Calculated properties

the aqueous cleavage of the Si-N bond of SiF3-NHSiH3 (a cluster model of silicon nitride) by OH⁻, 6 further explicit waters, etchant at 1 mol/L, associative path; ωB97M-V/SMD//B3LYP-D4 (remark: this method missed its lab check); reactant-complex free energy at 25 °C, referenced to the free reactants: 9.4 kJ mol⁻¹; activation free energy ΔG‡ from the isolated reactants to TS1 at 25 °C (H transfer with formation of the Si-O bond): 31.1 kJ mol⁻¹; Gibbs free energy at 25 °C of adduct intermediate Int1 referenced to the infinitely separated reactants: -77.4 kJ mol⁻¹; free energy of the second transition state (formation of the Si–O bond) relative to the isolated reactants at 25 °C: -26.1 kJ mol⁻¹; relative Gibbs energy of the adduct INT2 (25 °C, separated reactants as zero): -31.8 kJ mol⁻¹; G_rel of the 3rd TS (2 H transfers, T = 25 °C, separated reactants as reference): -14.1 kJ mol⁻¹
(0001) face of ruthenium with 25% of its hcp hollows filled by oxygen in a 2×2 superstructure, C atom (bonded to H, 2 C and Hf; one of 8 alike) of intact adsorbed Hf(MeCp)2Me(OMe), coverage 0.57 per nm²; r2SCAN+rVV10 (remark: at best metastable, as a reacted form is lower); internuclear distance of the carbon-hydrogen bond: 1.08 angstrom; bond length d(C-C): 1.42 angstrom; internuclear distance of the carbon-hafnium bond: 2.50 angstrom; vertical distance above the highest heavy atom of the adsorbate-free surface: 3.8 angstrom
amorphous In-Ga-Zn-O (In:Ga:Zn = 4:1:1), O atom (bonded to 3 In and 1 Zn; 3.34 Å from the defect) at an O vacancy (charge +2; the missing O was bonded to 4 In; nearest metals In at 2.0 Å, In at 2.3 Å, In at 2.5 Å, In at 2.6 Å and In at 3.1 Å); HSE06 on r2SCAN geometries (remark: such values missed their lab check; a learned potential made the glass; includes a lasting rearrangement of the glass); C_Q (e²qQ/h) of ¹⁷O: 1.31 MHz
reaction Ir(CH2CHCHCH2)(Cp)* → Ir(CH2CHCCH2)(Cp)* + H* on Ir(211) precovered with 5.5 H per nm², 1.82 nm² cell; optB88-vdW//rev-vdW-DF2 (remark: the same calculation in rev-vdW-DF2 missed its lab check on clean surfaces' barriers); forward barrier E_a,fwd, referenced to the adsorbed reactant: 0.92 eV; transition-state level on the energy profile, with the gas-phase reactant as zero: -2.38 eV
β-Si3N4 [P63/m], B on Si's site next to Si on N's site, on the N site with 3 Si neighbours at a mean 1.73 Å, net spin 0 μB at charge +2 and 1 μB at charge +1; DD-r2SCAN; total mass-weighted distortion ΔQ (+2/+1): 2.82 amu^½ Å; maximum atomic displacement between charge states +2 and +1: 0.33 angstrom
Si3N4 film on the Si(001) substrate, Si atom (bonded to 4 Si at 2.32 to 2.37 Å; 3.2 Å from the defect's centre; 7.9 Å into the Si from the other interface) at interstitial H (charge +1; 8.3 Å into the Si from the interface) in a stack; HSE06 ΔSCF (remark: atoms' shifts narrowly missed their lab check; one small model of the interface; the frozen core made Si's shifts 12% too large in test molecules); Si 2p binding energy shift with respect to the same atom without the defect: 0.44 eV
AlAs [F-43m], recoiling As atom, bonded to 4 Al, 144-atom cell at 0 K, kicked along [1 0.08 0.09], 55° from pointing at a bonded neighbour, on a line that passes 1.5 Å from the Al atom 4.5 Å ahead; r2SCAN molecular dynamics (remark: not checked against measurements; from the kinematics of one head-on collision with a free atom); threshold Xe ion energy for any lasting displacement damage: 14.8 eV; minimum incident electron energy to transfer the threshold displacement energy (any surviving defect): 349 keV
periodically repeated stack of (001)-oriented TiO2 and SnO2 layers on a common anatase lattice, 2 and 1 cation planes in turn, stress-free, space group I41/amd; r2SCAN+rVV10 (remark: not checked against measurements); O character of the VBM: 0.96; normalised weight w_Ti at the conduction band edge: 0.98
GaN (P63mc) with F on 2.78% of the N sites (1.2×10²¹ cm⁻³), periodic array of neutral dopants, at the undoped r2SCAN lattice, site symmetry m, no spin-orbit coupling; r²SCAN (remark: not checked against measurements; another form is close in energy, and other methods may prefer it); computed average in-gap impurity band energy relative to the VBM: 1.28 eV; computed in-gap impurity band minimum (energy above the VBM): 0.89 eV; computed upper edge of the dopant-induced band in the gap with respect to the valence-band maximum: 1.37 eV; in-gap impurity band (IB) occupancy: 100 %; F character of the in-gap impurity band: 9 %; weight of the in-gap impurity band on the neighbors of F: 39 %
polar Pca2_1 Hf0.5Zr0.5O2(001) slab between the Ti faces of two TiN(111) electrodes shorted together, 8 cation planes thick, ordered alloy, rock-salt TiN strained to fit the film, abrupt single-domain model, polarization counted from cubic fluorite, with Ta in place of all the outermost cations and 1/2 O added for each outermost cation at its top interface; RPBE on r2SCAN+rVV10 geometries (remark: not checked against measurements); polarisation-induced change in mean electron barrier Δφ_n (both interfaces, up state minus down state): 0.18 eV; energy difference between the two polarisation directions (upward minus downward): -0.45 J/m^2
cubic diamond (carbon), Mg_C, neutral, 2 unpaired electrons, 1e20 defects/cm³; PBEsol (partly with r2SCAN force constants) + T-matrix and Boltzmann transport (remark: the same calculation in r2SCAN missed its lab check; leaves out scattering by the defect's spin or reorientation; rough, as its spin state depends on the k-points; sensitive to a small gap between the defect's levels); average rate of phonon scattering by defects at 4 THz: 88 ns⁻¹; average rate of phonon scattering by defects at 6 THz: 120 ns⁻¹; average rate of phonon scattering by defects at 8 THz: 530 ns⁻¹; average rate of phonon scattering by defects at 12 THz: 220 ns⁻¹; average rate of phonon scattering by defects at 16 THz: 220 ns⁻¹; average rate of phonon scattering by defects at 24 THz: 160 ns⁻¹
silicon, S_Si-S_Si, net spin 0 μB at charge +2 and 1 μB at charge +1; HISS (remark: such values missed their lab check); PL band width W(0 K) for electron capture by the +2 state: 0.05 eV; emission FWHM at 0 K for hole capture in charge state +1: 0.06 eV